Task: estimate the rev-vdW-DF2//r²SCAN+rVV10 result for the reaction O-H* + Al(OiPr)3 → O-Al(OiPr)2* + iPrOH (first ligand exchange) on (101) surface of α-cristobalite SiO$_2$ with 4.9 Q³ silanols per nm² (computational cell spanning 1.63 nm^2) (remark: not checked against measurements).
Answer: initial-state adsorption energy ΔE$_{ads}$ (negative if energetically favourable) -2.01 eV, reaction energy with reactants and products at infinite separation -1.55 eV, energy of the separated products relative to the separated reactants for the best site identified -1.72 eV, net energy change for adsorption plus surface reaction, starting from separated reactants and excluding product desorption -2.50 eV and gaseous product desorption energy 0.95 eV

Q: What does r²SCAN+rVV10 give for the etch step (*Ge)2(*GeF)GeF + Br2(g) → (*Ge)2GeBrF + *GeBrF (Br2 breaking the Ge-Ge dimer bond) on Ge(100)-(2×1):F with one F per dimer atom (lateral cell size: 1.28 nm²) (remark: not checked against measurements)?
A: The binding energy of the reactant to the surface (negative if bound) is -0.31 eV and the ΔE (separated reactants → product) is -2.93 eV.